Calculated properties

amorphous In-Ga mixed oxide with a molar In-to-Ga ratio of 3:1, O atom (bonded to 2 In and 1 Ga; to 3 In and 1 Ga without the defect; 2.60 Å from the defect) at an O vacancy holding one H (charge +1; as H on metal; the missing O was bonded to 2 In and 1 Ga; nearest metals Ga at 1.8 Å, In at 2.6 Å, In at 2.6 Å, Ga at 2.9 Å and In at 3.6 Å); LAK on r2SCAN geometries (remark: such values missed their lab check; a learned potential made the glass); ¹⁷O C_Q 3.93 MHz
O vacancy near the interface of m-HfO2(001) on a-SiO2, 6.0 Å into the amorphous SiO2 from interface 1, total charge 0, reaction: Si-Si + a free H atom → Si• + H-Si, or a bridge of H; RPBE (remark: one path at one site in one model; not checked against measurements); forward activation energy 0.14 eV; reverse reaction barrier 0.92 eV; ΔE_rxn -0.78 eV
Si0.5Ge0.5(100)-(2×1), with one H on each dimer atom, etch step (*Ge)(*Si)SiF2 + HF(g) → (*Ge)SiF3 + *SiH (HF breaking the Si-Si back bond; once the site has reacted with 1 HF), at the Si that starts bonded to F at 1.60, F at 1.61, Si at 2.35 and Ge at 2.39 Å, whose 2.35 Å bond breaks, 1.22 nm² cell; r2SCAN+rVV10 (remark: one random arrangement of the alloy); μ_⊥(TS) − μ_⊥(initial surface) per cell, positive toward the vacuum -0.08 e Å; Hirshfeld partial charge on the reacting fluorine in the transition state -0.10 e; Hirshfeld partial charge on the reacting hydrogen in the transition state 0.06 e; change in surface-normal dipole per cell with products adsorbed vs. the pre-reaction surface (outward positive) -0.07 e Å
W(110) (clean surface), HfCl4 adsorbed on a full inhibitor layer of diethyl disulfide (bound by Et2S2 → 2 C2H5S*; 2.7 per nm²), less one molecule per cell,, 1.48 nm² cell; rev-vdW-DF2//r2SCAN+rVV10 (remark: not checked against measurements; it binds more strongly between the inhibitors); ΔE_ads for the molecularly adsorbed state (negative = stable) -0.50 eV
hydrogenated a-SiCN containing 39 atom % H (Si36N22C28H54 supercell), reaction Si-C + H2S → Si-SH + H-C of one molecule with one Si-C bond, at one 1.92 Å bond picked for a low transition state, with the attacked Si bonded to 2 N and 2 C, and the leaving C to 1 H and 3 Si at angles of 93°, 102° and 146° to the bond, before the molecule comes; r2SCAN+rVV10 (remark: the glass is a bond-switching model); atoms-in-molecules (AIM) charge on the Si undergoing attack 2.87 e; Bader charge on the leaving C atom -2.11 e
the gas-phase dissociative ionization e⁻ + NbOCl2 → NbOCl⁺ + Cl + 2 e⁻; B2GP-PLYP-D3(BJ)//ωB97X-D3(BJ) (remark: not checked against measurements); 0 K thermochemical limit for the reaction 12.69 eV
low-density a-InGaZnO4 (ρ = 5.24 g/cm³), In atom (with a share of the trapped electrons; neighbours O at 2.10, 2.12 and 2.15 Å; nearest metal Ga at 2.60 Å; 4.62 Å from the defect) at interstitial H (charge -1; as a hydroxyl; nearest metals Ga at 2.5 Å, In at 2.6 Å, In at 2.8 Å, In at 2.8 Å and In at 3.1 Å); LAK on r2SCAN geometries (remark: such values missed their lab check, which had only other elements; a learned potential made the glass; metals trap two of the electrons, and in HSE06 such forms are almost never as stable as charge +1); ¹¹⁵In nuclear quadrupole coupling constant (C_Q) -334 MHz; asymmetry η_Q of the quadrupole coupling tensor 0.77
gas-phase reaction SiMe3(NMe2) → SiHMe3 + MeN=CH2; ωB97M(2)//PBE0-D3(BJ) (remark: not checked against measurements); molar enthalpy of reaction, Δ_rH_m, at 298 K 148.1 kJ/mol